Computed values

Sr(PF6)F (P-1, #2)
functional: DFT (r2SCAN)
P 3p electron count per atom (filled states): 0.8
phosphorus 3p band centre (filled states only, valence band top at zero): -6.29 eV
F 2p electron count per atom (filled states): 5.6
fluorine 2p band centre (filled states only, valence band top at zero): -2.70 eV

FrOs2O6 (Fd-3m, #227)
functional: DFT (r2SCAN)
Os 5d electron count per atom (filled states): 5.2
centre of gravity of the occupied Os 5d states with respect to the Fermi energy: -4.95 eV
O 2p electron count per atom (filled states): 4.8
centre of gravity of the occupied O 2p states with respect to the Fermi energy: -4.49 eV

Zr4CrBi2 (I4/mcm, #140)
functional: DFT (r2SCAN)
Zr 4d electron count per atom (filled states): 3.0
centre of gravity of the occupied Zr 4d states with respect to the Fermi energy: -1.56 eV
Cr 3d electron count per atom (filled states): 5.0
centre of gravity of the occupied Cr 3d states with respect to the Fermi energy: -1.60 eV
Bi 6s electron count per atom (filled states): 1.7
centre of gravity of the occupied Bi 6s states with respect to the Fermi energy: -10.88 eV

Na2TlAsBr6 (R3, #146)
functional: r2SCAN+rVV10
Tl 6s electron count per atom (filled states): 1.9
thallium 6s band centre (filled states only, valence band top at zero): -3.84 eV
Tl 6p electron count per atom (filled states): 0.8
As 4s electron count per atom (filled states): 2.0
arsenic 4s band centre (filled states only, valence band top at zero): -9.91 eV
As 4p electron count per atom (filled states): 2.4

Rh4ZnAl3 (Pmmm, #47)
functional: DFT (r2SCAN)
Rh 4d electron count per atom (filled states): 8.6
centre of gravity of the occupied Rh 4d states with respect to the Fermi energy: -2.96 eV
Zn 3d electron count per atom (filled states): 10
centre of gravity of the occupied Zn 3d states with respect to the Fermi energy: -7.20 eV
Al 3p electron count per atom (filled states): 2.1
centre of gravity of the occupied Al 3p states with respect to the Fermi energy: -4.39 eV

VSbO2 (C2/m, #12)
functional: r2SCAN+U
O 2p electron count per atom (filled states): 5.0
centre of gravity of the occupied O 2p states with respect to the Fermi energy: -5.20 eV

Ca10AlTi8TaSi10O50 (P-1, #2)
functional: DFT (r2SCAN)
Al 3p electron count per atom (filled states): 0.7
aluminum 3p band centre (filled states only, valence band top at zero): -3.96 eV
Ti 3d electron count per atom (filled states): 1.9
titanium 3d band centre (filled states only, valence band top at zero): -3.20 eV
Ta 5d electron count per atom (filled states): 2.3
tantalum 5d band centre (filled states only, valence band top at zero): -3.87 eV

Ta3CSb (Cmcm, #63)
functional: DFT (r2SCAN)
Sb 5p electron count per atom (filled states): 3.5
centre of gravity of the occupied Sb 5p states with respect to the Fermi energy: -4.72 eV

YbPtIn (P-62m, #189)
functional: DFT (r2SCAN)
In 5s electron count per atom (filled states): 1.0
centre of gravity of the occupied In 5s states with respect to the Fermi energy: -5.97 eV
In 5p electron count per atom (filled states): 2.0
centre of gravity of the occupied In 5p states with respect to the Fermi energy: -2.98 eV

BaAg2GeSe2S2 (C2)
functional: r2SCAN+rVV10
Ag 4d electron count per atom (filled states): 9.8
silver 4d band centre (filled states only, valence band top at zero): -4.30 eV
Ba 5p electron count per atom (filled states): 6.0
barium 5p band centre (filled states only, valence band top at zero): -13.60 eV
Ge 4s electron count per atom (filled states): 1.2
germanium 4s band centre (filled states only, valence band top at zero): -11.07 eV

AgSbOSe (P4/nmm, #129)
functional: DFT (r2SCAN)
Ag 4d electron count per atom (filled states): 9.8
silver 4d band centre (filled states only, valence band top at zero): -4.20 eV
Sb 5s electron count per atom (filled states): 1.8
antimony 5s band centre (filled states only, valence band top at zero): -8.12 eV
Sb 5p electron count per atom (filled states): 1.6
antimony 5p band centre (filled states only, valence band top at zero): -4.93 eV

Sc2PdSn (P21/m)
functional: DFT (r2SCAN)
Sc 3d electron count per atom (filled states): 1.8
centre of gravity of the occupied Sc 3d states with respect to the Fermi energy: -2.01 eV
Pd 4d electron count per atom (filled states): 9.2
centre of gravity of the occupied Pd 4d states with respect to the Fermi energy: -3.73 eV
Sn 5s electron count per atom (filled states): 1.4
centre of gravity of the occupied Sn 5s states with respect to the Fermi energy: -7.83 eV

NpOs2Si2 (I4/mmm)
functional: DFT (r2SCAN)
Si 3p electron count per atom (filled states): 2.7
centre of gravity of the occupied Si 3p states with respect to the Fermi energy: -4.04 eV

La3Pd4Ag2 (C2/m, #12)
functional: DFT (r2SCAN)
Ag 4d electron count per atom (filled states): 9.8
centre of gravity of the occupied Ag 4d states with respect to the Fermi energy: -4.94 eV

Ca3Pd2Ag (P4/mmm, #123)
functional: DFT (r2SCAN)
Pd 4d electron count per atom (filled states): 9.7
centre of gravity of the occupied Pd 4d states with respect to the Fermi energy: -2.78 eV
Ag 4d electron count per atom (filled states): 9.9
centre of gravity of the occupied Ag 4d states with respect to the Fermi energy: -5.07 eV

Ba2Sr5 (C2/m)
functional: DFT (r2SCAN)
Ba 5p electron count per atom (filled states): 6.0
centre of gravity of the occupied Ba 5p states with respect to the Fermi energy: -14.62 eV